{"formula": "Cu6SnGe", "sg": "Pmm2", "case": "neutral Sn_Ge defect, 32-atom cell", "xc": "DFT-PBEsol", "mean outward relaxation of the nearest neighbours around the defect [Å]": 0.063, "maximum atomic displacement in the host lattice [Å]": 0.077}
{"formula": "diamond-cubic Ge", "sg": "Fd-3m", "case": "neutral Ge vacancy, 32-atom cell", "xc": "DFT-PBEsol", "mean outward relaxation of the nearest neighbours around the defect [Å]": -0.422, "maximum atomic displacement in the host lattice [Å]": 0.422}